Calculated properties

| Formula | Symmetry | System | Functional | Remark | Result |
|---|---|---|---|---|---|
| Al3Ti | I4/mmm | substrate-free layer, 0.79 nm thick, parallel to the (101) plane, D022 structure, 9 atomic layers, both faces Al-terminated and cut 0.87 Å above the next Al layer | RPBE on rescaled r²SCAN geometries | - | g(E_F), electronic density of states per atom at the Fermi level 0.416 states/(eV atom) |
| YNi12B6 | R-3m | r2SCAN lattice parameters and atomic positions | LAK | - | ⟨v_F⟩ 3.07 ×10⁵ m/s |
| fluorinated m-ZrO2(-111) with 18.0 F/nm² | - | reaction Zr(acac)* + 3 F* → Zr vacancy + ZrF3(acac)(g) at a top Zr atom (originally bonded to already come out onto the surface, 6.4 Å from its site, and has 6 F), reconstructed surface, 1.33 nm² cell | RPBE//r²SCAN+rVV10 | not checked against measurements; includes a rearrangement of the surface; the surface has many rebuilt forms, and lower ones may exist; the surface is metastable, as it has a lower form | E_des(etch product) 0.49 eV |
| Cu(111) (clean surface) | - | reaction Ru(tmm)(CO)3 → Ru(tmm)(CO)2* + CO* (Ru(tmm)(CO)3 = tricarbonyl(trimethylenemethane)ruthenium) at a full inhibitor layer of methanesulfonic acid (bound by MeSO3H → CH3SO3* + ½ H2; 5.4 per nm²), less one molecule per cell,, 1.48 nm² surface unit cell | r²SCAN+rVV10 | not checked against measurements; the inhibitors move aside, over an unknown barrier; the reference layer relaxed to a lower form | reaction energy with the products still adsorbed, referenced to the separated reactants 0.25 eV |